GGA-PBEsol run on orthorhombic AuSb (space group Cmcm) finished: DOS within ~0.2 eV of EF = 0.374 states/eV per atom, average Fermi velocity = 8.260 10⁵ m/s, unscreened plasma energy averaged over polarisation directions = 5.955 eV, ⟨ρλ⟩ (orientational average) = 14.03 10⁻¹⁶ Ω m²
mBJ run on orthorhombic Mg2OS (space group Pmmn), at p = 4 GPa finished: computed minimum vertical band gap = 4.750 eV
GGA-PBEsol run on monoclinic InGa3S4Te2 (space group Cm) (remark: doubtful) finished: electron effective mass = 0.23 m0
GGA-PBEsol run on trigonal InGa4AlP6 (space group P3m1) (remark: doubtful) finished: electron effective mass = 0.20 m0
GGA-PBEsol run on orthorhombic CuPtAl2 (space group Pmmm) finished: formation energy = -0.59 eV per atom
GGA-PBEsol run on Y2InN (space group R-3m) finished: volume = 20.5 A^3/atom
MACE-MPA-0 (machine-learned potential) run on CaFeOS (space group Cmc21) (remark: doubtful: it relaxed to a cell whose proportions differ from the given one's by over 8%) finished: B0 = 61 GPa
r2SCAN+D3(BJ) run on cubic CdO2, -3.6% (110) biaxial strain finished: volume = 12.0 A^3/atom
PBEsol+SOC run on rhombohedral LiSbTe2 (space group R-3m) finished: computed minimum vertical band gap = 0.551 eV
MACE-MPA-0 (machine-learned potential) run on tetragonal NaBa2SbO (space group P4/mmm) finished: formation energy = -1.53 eV per atom
vdW-DF3-opt1 run on cubic ScPtNiSn (space group F-43m) finished: DOS within ~0.2 eV of EF = 0.583 states/eV per atom, average Fermi velocity = 4.615 10⁵ m/s
HSE run on orthorhombic In2SeBr2Cl2 (space group Fmmm) finished: theoretical density = 3.736 g/cm3, ⟨dNN⟩ = 2.749 angstrom, unit cell dimension a = 8.635 angstrom, lattice constant b = 10.23 angstrom, lattice parameter c = 10.86 angstrom, average Cl nearest-neighbor distance = 2.446 angstrom